First-principles data

## triclinic Li$_4$CN$_2$F$_2$ (P1, triclinic)
a learned potential, on a structure that the potential relaxed and DFT didn't results
volume after relaxation with a machine-learning interatomic potential instead of DFT: 10.12 Å^3/atom
MLFF formation energy E$_{form}$ of the MLFF-optimised structure without DFT re-optimisation: -1.743 eV per atom
machine-learned force field energy above the hull of competing phases (MLFF-optimised geometry, not optimised by DFT): 84 meV/atom

## trigonal MnBe$_2$B$_2$ (P$\bar{3}$m1, trigonal)
a learned potential, on a structure that the potential relaxed and DFT didn't results
volume after relaxation with a machine-learning interatomic potential instead of DFT: 8.40 Å^3/atom
MLFF formation energy E$_{form}$ of the MLFF-optimised structure without DFT re-optimisation: 0.097 eV per atom
machine-learned force field energy above the hull of competing phases (MLFF-optimised geometry, not optimised by DFT): 349 meV/atom